Cs₂CdI₄ [P2₁/m], substitutional Al impurity at the Cd site, sublattice concentration 1/4 by DD-RSH-CAM => theoretical HOMO-LUMO energy gap ΔE_HL 2.582 eV, total magnetization of the cell 1 Bohr magnetons, maximum local spin moment 0.249 Bohr magnetons